Computed values

gaseous CoI3
functional: PBE0-D3(BJ)
remark: a ground state's spin is unsure
energy of the quintet relative to the triplet: -6.7 kJ/mol